Calculated properties

Within HSE06+D3(BJ)//r2SCAN+rVV10, W2 cluster adsorbed on clean alpha-Al₂O₃(0001) (lowest-energy structure found, unreacted with the surface) (remark: the same calculation in r2SCAN+rVV10 missed its lab check) is found to have a per-atom dissociation energy of the supported cluster into isolated adatoms of 1.45 eV, an E_detach (one atom to an isolated adatom) of 2.90 eV and a binding energy per atom relative to free atoms (positive = bound) of 3.66 eV.

Within PBEsol, Au_2 on fully CH₃-terminated Si(111) (one CH₃ on each top Si atom) (lowest-energy structure found, unreacted with the surface) (remark: the same calculation in r2SCAN+rVV10 missed its lab check; may include a change of the surface itself) is found to have a per-atom dissociation energy of the supported cluster into isolated adatoms of 1.22 eV, an E_detach (one atom to an isolated adatom) of 2.44 eV, a formation energy per metal atom (reference: bulk metal) of 2.04 eV and a binding energy per atom relative to free atoms (positive = bound) of 1.70 eV.

a cluster of 6 Cu atoms on a single layer of 1T-SnS₂ (lowest-energy structure found, unreacted with the surface) was studied in HSE06+D3(BJ)//r2SCAN+rVV10 (remark: the same calculation in r2SCAN+rVV10 missed its lab check; a larger cell may hold a lower, longer shape; rests on an intact structure that is metastable against reacting with the surface), where its per-atom dissociation energy of the supported cluster into isolated adatoms equals -0.09 eV, its binding energy per atom relative to free atoms (positive = bound) equals 2.57 eV and its reaction energy for dissociation into adsorbed fragments of 4 and 2 atoms equals 0.60 eV.

Within RPBE, Pt4/Co(0001) (lowest-energy structure found, unreacted with the surface) (remark: the same calculation in r2SCAN+rVV10 missed its lab check; a larger cell may hold a lower, longer shape) is found to have a per-atom dissociation energy of the supported cluster into isolated adatoms of 0.25 eV, an E_detach (one atom to an isolated adatom) of 0.19 eV, a formation energy per metal atom (reference: bulk metal) of 0.19 eV, a binding energy per atom relative to free atoms (positive = bound) of 4.64 eV and a reaction energy for dissociation into adsorbed fragments of 2 and 2 atoms of 0.56 eV.

a 2-atom Ir cluster on Cu(111) (lowest form found, unreacted with the surface) was studied in RPBE (remark: the same calculation in r2SCAN+rVV10 missed its lab check), where its per-atom dissociation energy of the supported cluster into isolated adatoms equals 0.69 eV, its E_detach (one atom to an isolated adatom) equals 1.38 eV, its formation energy per metal atom (reference: bulk metal) equals 2.25 eV and its binding energy per atom relative to free atoms (positive = bound) equals 4.28 eV.

a 4-atom Ta cluster on the bare TiN(100) surface (lowest-energy structure found, unreacted with the surface) was studied in RPBE (remark: the same calculation in r2SCAN+rVV10 missed its lab check), where its per-atom dissociation energy of the supported cluster into isolated adatoms equals 2.14 eV, its E_detach (one atom to an isolated adatom) equals 3.83 eV, its formation energy per metal atom (reference: bulk metal) equals 1.91 eV, its binding energy per atom relative to free atoms (positive = bound) equals 5.57 eV and its reaction energy for dissociation into adsorbed fragments of 2 and 2 atoms equals 3.51 eV.

5-atom In cluster supported on α-cristobalite SiO₂(101) with a single-silanol density of 4.9 nm⁻² (lowest-energy structure found, unreacted with the surface) was studied in rev-vdW-DF2 (remark: the same calculation in r2SCAN+rVV10 missed its lab check), where its per-atom dissociation energy of the supported cluster into isolated adatoms equals 0.91 eV, its binding energy per atom relative to free atoms (positive = bound) equals 1.52 eV and its reaction energy for dissociation into adsorbed fragments of 3 and 2 atoms equals 2.05 eV.

Within r2SCAN+rVV10, a cluster of 5 Mo atoms on graphene (lowest-energy structure found, unreacted with the surface) (remark: this method missed its lab check) is found to have a per-atom dissociation energy of the supported cluster into isolated adatoms of 2.47 eV, an E_detach (one atom to an isolated adatom) of 3.54 eV, a formation energy per metal atom (reference: bulk metal) of 3.23 eV, a binding energy per atom relative to free atoms (positive = bound) of 2.76 eV and a reaction energy for dissociation into adsorbed fragments of 3 and 2 atoms of 4.57 eV.

Nb4/W(110) (lowest-energy structure found, unreacted with the surface) was studied in RPBE (remark: the same calculation in r2SCAN+rVV10 missed its lab check), where its per-atom dissociation energy of the supported cluster into isolated adatoms equals 0.39 eV, its E_detach (one atom to an isolated adatom) equals 0.63 eV, its formation energy per metal atom (reference: bulk metal) equals 0.01 eV, its binding energy per atom relative to free atoms (positive = bound) equals 6.38 eV and its reaction energy for dissociation into adsorbed fragments of 2 and 2 atoms equals 0.81 eV.

Rh6/Mo(110) (lowest-energy structure found, unreacted with the surface) was studied in PBEsol (remark: the same calculation in r2SCAN+rVV10 missed its lab check), where its per-atom dissociation energy of the supported cluster into isolated adatoms equals 0.21 eV, its E_detach (one atom to an isolated adatom) equals 0.26 eV, its formation energy per metal atom (reference: bulk metal) equals -0.32 eV, its binding energy per atom relative to free atoms (positive = bound) equals 7.00 eV, its reaction energy for dissociation into adsorbed fragments of 4 and 2 atoms equals 0.48 eV and its reaction energy for dissociation into adsorbed fragments of 3 and 3 atoms equals 0.51 eV.

a cluster of 3 Cu atoms on a 1L h-BN sheet (lowest-energy structure found, unreacted with the surface) was studied in PBEsol (remark: the same calculation in r2SCAN+rVV10 missed its lab check), where its per-atom dissociation energy of the supported cluster into isolated adatoms equals 1.27 eV, its E_detach (one atom to an isolated adatom) equals 1.38 eV, its formation energy per metal atom (reference: bulk metal) equals 2.33 eV and its binding energy per atom relative to free atoms (positive = bound) equals 1.74 eV.

3-atom iridium cluster on an unsupported MoS₂ monolayer with one out of 16 upper-layer S atoms missing (lowest-energy structure found, unreacted with the surface) was studied in rev-vdW-DF2 (remark: the same calculation in r2SCAN+rVV10 missed its lab check; each separated part has a vacancy of its own), where its per-atom dissociation energy of the supported cluster into isolated adatoms equals -0.09 eV and its E_detach (one atom to an isolated adatom) equals 0.37 eV.

a 3-atom Ru cluster on the bare RuO₂(110) surface (lowest-energy structure found, unreacted with the surface) was studied in r2SCAN+rVV10 (remark: this method missed its lab check; rests on an intact structure that is metastable against reacting with the surface; the slab's magnetism may be an artefact), where its per-atom dissociation energy of the supported cluster into isolated adatoms equals 1.07 eV, its E_detach (one atom to an isolated adatom) equals 1.68 eV, its formation energy per metal atom (reference: bulk metal) equals 2.02 eV and its binding energy per atom relative to free atoms (positive = bound) equals 4.65 eV.

a 2-atom Al cluster on the bare GaN(101̄0) surface (lowest-energy structure found, unreacted with the surface) was studied in rev-vdW-DF2 (remark: the same calculation in r2SCAN+rVV10 missed its lab check), where its per-atom dissociation energy of the supported cluster into isolated adatoms equals 0.30 eV, its E_detach (one atom to an isolated adatom) equals 0.60 eV, its formation energy per metal atom (reference: bulk metal) equals 0.15 eV and its binding energy per atom relative to free atoms (positive = bound) equals 3.20 eV.

Within r2SCAN+rVV10, Cu6/Ag(111) (lowest-energy structure found, unreacted with the surface) (remark: this method missed its lab check) is found to have a per-atom dissociation energy of the supported cluster into isolated adatoms of 0.51 eV, an E_detach (one atom to an isolated adatom) of 0.71 eV, a formation energy per metal atom (reference: bulk metal) of 0.88 eV, a binding energy per atom relative to free atoms (positive = bound) of 3.26 eV, a reaction energy for dissociation into adsorbed fragments of 4 and 2 atoms of 1.16 eV and a reaction energy for dissociation into adsorbed fragments of 3 and 3 atoms of 1.28 eV.

a 6-atom Rh cluster on the bare RuAl(110) surface (lowest-energy structure found, unreacted with the surface) was studied in r2SCAN+rVV10 (remark: this method missed its lab check; a larger cell may hold a lower, longer shape; the program warned about an electronic state; the slab's magnetism may be an artefact), where its per-atom dissociation energy of the supported cluster into isolated adatoms equals 0.49 eV, its E_detach (one atom to an isolated adatom) equals 0.91 eV, its formation energy per metal atom (reference: bulk metal) equals 0.47 eV, its binding energy per atom relative to free atoms (positive = bound) equals 5.31 eV, its reaction energy for dissociation into adsorbed fragments of 4 and 2 atoms equals 1.10 eV and its reaction energy for dissociation into adsorbed fragments of 3 and 3 atoms equals 0.67 eV.

a 5-atom Mo cluster on bare TiC(100) (lowest form found, unreacted with the surface) was studied in PBEsol (remark: the same calculation in r2SCAN+rVV10 missed its lab check), where its per-atom dissociation energy of the supported cluster into isolated adatoms equals 1.13 eV, its E_detach (one atom to an isolated adatom) equals 0.73 eV, its formation energy per metal atom (reference: bulk metal) equals 1.55 eV and its binding energy per atom relative to free atoms (positive = bound) equals 5.57 eV.

a 4-atom Ir cluster on bare rutile TiO2(110) (lowest form found, unreacted with the surface) was studied in PBEsol (remark: the same calculation in r2SCAN+rVV10 missed its lab check; depends on the slab's thickness), where its per-atom dissociation energy of the supported cluster into isolated adatoms equals 2.27 eV, its E_detach (one atom to an isolated adatom) equals 3.28 eV, its formation energy per metal atom (reference: bulk metal) equals 2.85 eV, its binding energy per atom relative to free atoms (positive = bound) equals 5.53 eV and its reaction energy for dissociation into adsorbed fragments of 2 and 2 atoms equals 3.22 eV.

Zn6/Ru(0001) (lowest-energy structure found, unreacted with the surface) was studied in RPBE (remark: the same calculation in r2SCAN+rVV10 missed its lab check; a larger cell may hold a lower, longer shape), where its per-atom dissociation energy of the supported cluster into isolated adatoms equals 0.06 eV, its E_detach (one atom to an isolated adatom) equals 0.21 eV, its formation energy per metal atom (reference: bulk metal) equals -0.55 eV, its binding energy per atom relative to free atoms (positive = bound) equals 1.29 eV, its reaction energy for dissociation into adsorbed fragments of 4 and 2 atoms equals 0.35 eV and its reaction energy for dissociation into adsorbed fragments of 3 and 3 atoms equals 0.33 eV.

a 3-atom Cu cluster on the bare MgO(100) surface (lowest-energy structure found, unreacted with the surface) was studied in PBEsol (remark: the same calculation in r2SCAN+rVV10 missed its lab check), where its per-atom dissociation energy of the supported cluster into isolated adatoms equals 0.93 eV, its E_detach (one atom to an isolated adatom) equals 1.19 eV, its formation energy per metal atom (reference: bulk metal) equals 1.91 eV and its binding energy per atom relative to free atoms (positive = bound) equals 2.16 eV.

Al_5/WC(0001)-W (clean surface, W-terminated) (lowest-energy structure found, unreacted with the surface) was studied in PBEsol (remark: the same calculation in r2SCAN+rVV10 missed its lab check; a larger cell may hold a lower, longer shape), where its per-atom dissociation energy of the supported cluster into isolated adatoms equals 0.99 eV, its E_detach (one atom to an isolated adatom) equals 1.35 eV, its formation energy per metal atom (reference: bulk metal) equals -0.62 eV, its binding energy per atom relative to free atoms (positive = bound) equals 4.42 eV and its reaction energy for dissociation into adsorbed fragments of 3 and 2 atoms equals 1.39 eV.

a 3-atom W cluster on bare β-Si3N4(0001) (lowest form found, unreacted with the surface) was studied in r2SCAN+rVV10 (remark: this method missed its lab check; the surface is metastable, as it has a lower form), where its per-atom dissociation energy of the supported cluster into isolated adatoms equals 0.13 eV, its formation energy per metal atom (reference: bulk metal) equals 1.53 eV and its binding energy per atom relative to free atoms (positive = bound) equals 6.83 eV.

Within rev-vdW-DF2, a 5-atom W cluster on bare monoclinic HfO2(-111) (lowest form found, unreacted with the surface) (remark: the same calculation in r2SCAN+rVV10 missed its lab check; rests on an intact structure that is metastable against reacting with the surface) is found to have a per-atom dissociation energy of the supported cluster into isolated adatoms of 3.27 eV, an E_detach (one atom to an isolated adatom) of 4.24 eV, a formation energy per metal atom (reference: bulk metal) of 2.83 eV, a binding energy per atom relative to free atoms (positive = bound) of 5.90 eV and a reaction energy for dissociation into adsorbed fragments of 3 and 2 atoms of 5.02 eV.

Within PBEsol, a cluster of 2 Pt atoms on a single layer of 1T-HfS₂ (most stable structure found, including reactions with the surface) (remark: the same calculation in r2SCAN+rVV10 missed its lab check; it reacts with the surface, and a lower structure may well be missing) is found to have a per-atom dissociation energy of the supported cluster into isolated adatoms of 0.05 eV and a formation energy per metal atom (reference: bulk metal) of 1.01 eV.